Simulation summary

crystal  symmetry  case  method  remark  result
In-Zn-O in the amorphous phase (In:Zn at. ratio 1:1)  -  Zn atom (bonded to 4 O; 2.46 Å from the defect) at an O vacancy holding one H (charge +1; as H on metal; the missing O was bonded to 1 In and 3 Zn; nearest metals Zn at 1.7 Å, In at 2.2 Å, Zn at 2.4 Å, Zn at 2.5 Å and In at 3.3 Å)  LAK on r2SCAN geometries  such values missed their lab check; a learned potential made the glass  ⁶⁷Zn quadrupolar coupling constant C_Q 29.7 MHz
the reaction Al(CH3)F* → Al(CH3)* + F* on Ru(0001)  -  -  harmonic transition-state theory on rev-vdW-DF2  this method missed its lab check on barriers  log10 of the rate constant of the forward reaction in s⁻¹ at 200 °C 2.1; log10 of the rate constant of the forward reaction in s⁻¹ at 300 °C 4.1; log10 of the rate constant of the forward reaction in s⁻¹ at 400 °C 5.5; log10 of the backward rate constant in site⁻¹ s⁻¹ at 300 °C and unit coverages 11.6
indium gallium zinc oxide InGaZnO4  #10  vacancy-Li pair (VIn–LiZn), cations ordered, In site, first shell of 6 O with mean distance 2.19 Å, m_tot = 2 μB at q = 0 and 1 μB at q = -1  DD-r2SCAN  the same atoms are lower as another defect; such values missed their lab check  emission FWHM at 0 K for electron capture in charge state 0 0.52 eV
pseudomorphic Ta on bare θ-TaN(0001), ending in Ta  -  -  RPBE  the same calculation in r2SCAN+rVV10 missed its lab check on wetting  wetting energy per atom for monolayer 1 (relative to unstrained bulk metal, negative if wetting is favorable) -0.15 eV; formation energy per atom of monolayer 2 relative to the unstrained bulk metal 0.11 eV; formation energy per atom of monolayer 3 relative to the unstrained bulk metal 0.11 eV; change in surface free energy from the first ML at 0 K, with the metal chemical potential set to the bulk metal -0.32 J/m²; average energy per atom to desorb the whole first monolayer as free atoms 7.63 eV
OH-terminated α-cristobalite SiO2(101), 4.9 single SiOH/nm²  -  reaction O-H* + SiMe3(NEt2) → O-SiMe3* + HNEt2 (first ligand exchange), 1.63 nm² surface cell  ωB97M-V//r2SCAN+rVV10 with a CCSD(T) cluster correction  r2SCAN+rVV10 missed its lab check on barriers; the saddle covers only part of the step  barrier height referenced to the adsorbed state 0.56 eV; saddle-point energy relative to the separated reactants -0.43 eV; barrier for the back reaction of the adsorbed products 1.06 eV; effective energy barrier including the desorption step (largest climb from any state to any later state) 0.56 eV
In-Zn-O in the amorphous phase (In:Zn at. ratio 1:5)  -  O atom (neighbours Zn at 1.94 Å (which has 4 O), In at 2.10 Å (5 O), In at 2.16 Å (5 O), Zn at 2.21 Å (4 O); 2.56 Å from the defect) at interstitial H (charge -1; as H on metal; nearest metals Zn at 1.6 Å, In at 2.1 Å, Zn at 2.6 Å, Zn at 3.2 Å and Zn at 3.2 Å)  LAK ΔSCF on r2SCAN geometries  not checked against measurements; a learned potential made the glass; usually not the lowest form at this charge; without the cell's charged background, about 0.2 eV higher per unit of positive charge  E_B(O 1s) − ⟨E_B(O 1s, defect-free film)⟩ 0.11 eV
Te-substituted Pca2₁ Hf0.5Zr0.5O2, 3.12% of cation sites  -  zero stress, one Zr16Hf15TeO64 SQS supercell, coherent switching path through the t-phase  DFT (PBEsol)  the same calculation in r2SCAN+rVV10 missed its lab check; real films switch at far lower fields  forward-switching intrinsic E_c, from the steepest gradient of the energy–polarization path 16.7 MV/cm; ideal coercive field from the steepest point of the switching energy profile, backward 16.3 MV/cm
clean copper (111) surface  -  ordered monolayer of the carboxylic acid C12H22O2 (R-COOH → RCOO* + ½ H2, R = undec-10-enyl)  BEEF-vdW on rev-vdW-DF2 geometries  this kind of calculation missed its lab check  molecular areal density of lowest energy per molecule (candidates 3.64, 4.55 and 5.21) 3.64 molecules/nm²
In-Zn-O in the amorphous phase (In:Zn at. ratio 1:3)  -  O atom (neighbours Zn at 1.97 Å (which has 3 O), In at 2.10 Å (5 O), In at 2.21 Å (6 O), Zn at 2.23 Å (4 O); 2.64 Å from the defect) at an O vacancy holding one H (charge +1; as H on metal; the missing O was bonded to 4 Zn; nearest metals Zn at 1.7 Å, Zn at 2.0 Å, Zn at 2.4 Å, Zn at 2.6 Å and Zn at 3.4 Å)  r2SCAN meta-GGA  such values missed their lab check; a learned potential made the glass; includes a lasting rearrangement of the glass  ¹⁷O quadrupole coupling constant (C_Q) 4.20 MHz; electric field gradient asymmetry parameter 0.80
gaseous CH3OO  -  name: methylperoxyl radical  binary-encounter-Bethe (BEB) theory on Hartree-Fock orbitals with an ωB97M-V threshold  -  peak value of the total electron ionisation cross-section Q_ion 5.37 Å²
amorphous HfO2 with 6.7×10¹⁴ OH/cm²  -  MoO2Cl2 adsorbed on a full inhibitor layer of butanethiol (bound by BuSH + OH* → C4H9S* + H2O; 3.3 per nm²), less one molecule per cell,, 1.19 nm² supercell, gas pressure 10 Pa  transition-state theory on r2SCAN+rVV10  not checked against measurements; one patch of a glass that a learned potential made; with estimated vibrations  log10 of the equilibrium fractional coverage by the intact molecule at 400 °C, ignoring reactions -5.2
reaction Mo(CH2CHCH2)(Cp)* → Mo(Cp)* + CH2CHCH2* on Mo(111)  -  -  RPBE//rev-vdW-DF2  the barrier may be too low, as DFT didn't follow the whole path  activation barrier relative to the adsorbed reactant 0.50 eV
HF2⁻ attack on Si(OH)2F-OH in aqueous solution with Si–O bond cleavage  -  3 extra explicit H2O, [etchant] = 1 M, associative pathway  DLPNO-CCSD(T)/CBS//B3LYP-D4 plus ωB97M-V/SMD solvation  this method missed its lab check  Gibbs energy of activation at 25 °C taken as the largest increase from the reactants or any preceding minimum 35.6 kJ mol⁻¹; log10 of the per-bond transition state theory rate in s⁻¹ at 25 °C in 1 M etchant 6.5
B20 AlPd  -  r2SCAN lattice parameters and atomic positions  HSE06 + Boltzmann transport with a constant relaxation time  the same calculation in r2SCAN missed its lab check on Hall coefficients for a constant mean free path  ordinary low-field Hall coefficient R_H at 295 K (negative for electrons) 1.84 ×10⁻¹⁰ m³/C
Sc-doped polar orthorhombic Hf0.5Zr0.5O2 (Pca2₁) with Sc on 12.5% of cation sites and charge-compensating vacancies on 3.12% of O sites  -  zero stress, one Hf14Zr14Sc4O62 SQS supercell, coherent switching path through the t-phase  HSE06 on r2SCAN+rVV10 geometries  -  calculated band gap (at the transition state) 5.46 eV
bare W(110)  -  tricarbonyl(cycloheptatriene)molybdenum adsorbed on a full inhibitor layer of acetic acid (bound by AcOH → C2H3O2* + ½ H2; 7.4 per nm²), less one molecule per cell,, 1.48 nm² cell, gas at 10 Pa  transition-state theory on r2SCAN+rVV10  not checked against measurements; with estimated vibrations  log10 of the equilibrium fractional coverage by the intact molecule at 250 °C, ignoring reactions -9.7
Sr and Ge co-doped wurtzite GaN (8.33% and 8.33% of cation sites, respectively)  -  relaxed lattice parameters and positions (zero stress), one Ga40Sr4Ge4N48 SQS, no configurational averaging  HSE06 hybrid DFT  not checked against measurements  longitudinal wave velocity along the c axis at constant electric displacement 7.48 km s⁻¹
the reaction Mo(HI)N* → MoN* + HI* on Mo/N-terminated β-Mo2N(001)  -  -  optB88-vdW//rev-vdW-DF2  this method puts whole depositions too far uphill  reaction energy for separately adsorbed reactants and products 0.22 eV
GaF3 + Al(C2H5)3 → Ga(C2H5)F2 + Al(C2H5)2F (gas-phase ligand exchange)  -  -  ωB97M-V//ωB97X-D3(BJ)  not checked against measurements  enthalpy change of the reaction at 298 K -147.0 kJ mol⁻¹; Gibbs free energy of the products relative to the reactants at 100 °C and 1 bar -157.2 kJ mol⁻¹; Gibbs free energy of the products relative to the reactants at 200 °C and 1 bar -159.9 kJ mol⁻¹; Gibbs free energy of the products relative to the reactants at 300 °C and 1 bar -162.6 kJ mol⁻¹; Gibbs free energy of the products relative to the reactants at 400 °C and 1 bar -165.2 kJ mol⁻¹
bare (100) face of TiN  -  SiH2I2 adsorbed on a full inhibitor layer of butanethiol (bound by BuSH → C4H9S* + ½ H2; 5.6 per nm²), 1.78 nm² supercell, gas pressure 10 Pa  transition-state theory on optB88-vdW//r2SCAN+rVV10  not checked against measurements; the reference layer relaxed to a lower form; with estimated vibrations  log10 of the equilibrium fractional coverage by the intact molecule at 400 °C, ignoring reactions -10.9
180° ferroelectric domain wall lying in the (21-30) plane of wurtzite Al0.796Sc0.204N  -  IDB* structure, kink-kink separation 2.5 cells, kink-mediated wall motion using the existing kinks, one random occupation of 216 sites  LDA on r2SCAN+rVV10 geometries  not checked against measurements  σ_DW 226 mJ/m²
a Si dangling bond (backed by three N) near the interface of Si3N4 on GaN(1-100)  -  5.0 Å into the amorphous Si3N4 from interface 2, total charge 0, reaction: Si• + H2 → Si-H + H  r2SCAN meta-GGA  one path at one site in one model; the released atom ends up bonded, not free; an end point may not be fully relaxed; the bonds that change differ from those named; more than one step, with one saddle converged; not checked against measurements  ΔE‡ (forward) 0.41 eV
gaseous Bi(SH)2  -  name: bis(sulfanyl)bismuth  binary-encounter-Bethe (BEB) theory on Hartree-Fock orbitals with an ωB97M-V threshold  not checked against measurements  electron collisional ionisation rate coefficient in a Maxwellian plasma with kT_e = 2 eV 8.7e-16 m³/s; electron collisional ionisation rate coefficient in a Maxwellian plasma with kT_e = 3 eV 5.4e-15 m³/s; electron collisional ionisation rate coefficient in a Maxwellian plasma with kT_e = 5 eV 2.8e-14 m³/s; electron collisional ionisation rate coefficient in a Maxwellian plasma with kT_e = 10 eV 1.2e-13 m³/s
hydrogenated amorphous silicon carbide (SiC:H) with 42% H (modelled as Si40C44H60)  -  reaction Si-CH3 + NH3 → Si-NH2 + CH4 of one molecule with one Si-CH3 bond, at one 1.85 Å bond picked for a low transition state, with the attacked Si bonded to 4 C, and the leaving C to 3 H and 1 Si at angles of 105°, 111° and 116° to the bond, before the molecule comes  r2SCAN+rVV10  the glass is a bond-switching model  Bader charge on the attacked Si atom 2.78 e; QTAIM charge of the leaving C atom -0.76 e
gallium arsenide GaAs  -  Mn replacing Ga (MnGa), q = -1, 5 unpaired spins, without phonon-carrier scattering  PBEsol (partly with r2SCAN force constants) + T-matrix and Boltzmann transport  the same calculation in r2SCAN missed its lab check on dopants that give free carriers; the defect's scattering is probably a little low; leaves out scattering by the defect's spin or reorientation  κ_L at room temperature with 1 × 10¹⁷ defects/cm³ 35.9 W m⁻¹ K⁻¹; lattice thermal conductivity κ_L (300 K, 1e18 defects/cm³) 35.7 W m⁻¹ K⁻¹; lattice thermal conductivity at room temperature for a defect concentration of 1 × 10¹⁹ cm⁻³ 33.9 W m⁻¹ K⁻¹; 300 K lattice thermal conductivity at a defect density of 1E20 cm-3 25.6 W m⁻¹ K⁻¹; κ_lat(300 K) at a defect concentration of 1×10²¹ cm⁻³ 13.3 W m⁻¹ K⁻¹
B-doped silica glass with B/Si = 4/15 (simulated as Si30B8O72)  -  reaction B-O + NH3 → B-NH2 + H-O of one molecule with one B-O bond, at a representative 1.36 Å B–O bond, attacked B coordinated by 3 O, leaving O by 1 B and 1 Si, B–O–Si angle 145°  PBE0-D3(BJ) on r2SCAN+rVV10 geometries  the glass is a bond-switching model  calculated Γ-point band gap of the cell before the molecule is introduced 8.25 eV; calculated zone-center band gap of the supercell with the intact molecule next to the reaction site 7.83 eV; calculated Γ-point band gap of the cell at the transition state 7.30 eV; calculated supercell band gap at Γ in the product state 7.51 eV
DEA reaction of an isolated Rh(OH) molecule yielding Rh⁻ and neutral OH  -  -  CCSD(T)//ωB97X-D3(BJ)  not checked against measurements; an atom's spin-orbit lowering may be too small  reaction threshold energy from thermochemistry at 0 K 1.88 eV
gas-phase reaction BBr3 → BBr2 + Br  -  -  RPBE//PBE0-D3(BJ)  not checked against measurements  reaction enthalpy Δ_rH at T = 298 K 375.6 kJ mol⁻¹
Gd/Nb co-substituted Pca2₁ HfO2 (Gd on 12.5% of cation sites, Nb on 12.5% of cation sites)  -  zero stress, one Hf24Gd4Nb4O64 SQS supercell, coherent switching path through the t-phase  DFT (PBEsol)  not checked against measurements  ferroelectric switching barrier 42.7 meV per formula unit; energy difference between the reversed and initial states at fixed dopant positions -4.2 meV per formula unit; spontaneous polarisation along c, taken as half the switched charge 53.6 μC cm⁻²
Cl-substituted AlN(0001) (3.0 NH2 replaced per nm², top Al initially 75% NH2-capped and 25% NH3-capped)  -  removal of one surface atom as AlCl3(g), 1.00 nm² surface cell  rev-vdW-DF2//r2SCAN+rVV10  not checked against measurements; an upper bound; the polar slab has an unscreened field  ΔE_rem (minimum over sites found, any ligands supplied by the surface) 7.29 eV
tetragonal P42/nmc Hf0.5Zr0.5O2 with Ga substituting 6.25% of the cation sites and charge-compensating vacancies on 1.56% of the O sites  -  in-plane lattice fixed to the polar phase's (111) plane at -1% biaxial strain, most stable orientation of this phase, one Hf15Zr15Ga2O63 special quasirandom structure  r2SCAN meta-GGA  not checked against measurements; the tetragonal cell is distorted, and is tetragonal only on average  min(a_pc, b_pc, c_pc) 5.071 Å; second-longest pseudocubic lattice parameter 5.086 Å; longest pseudocubic lattice parameter 5.199 Å
Ca-doped polar orthorhombic Hf0.5Zr0.5O2 (Pca2₁) with Ca on 3.12% of cation sites and charge-compensating vacancies on 1.56% of O sites  -  (111) film, -2% biaxial strain, Zr16Hf15CaO63 SQS cell, homogeneous polarization switching with polar and spacer layers interchanged  r2SCAN meta-GGA  not checked against measurements  ferroelectric switching barrier 41.3 meV per formula unit; energy difference between the reversed and initial states at fixed dopant positions 24.7 meV per formula unit; spontaneous polarisation along c, taken as half the switched charge 49.6 μC cm⁻²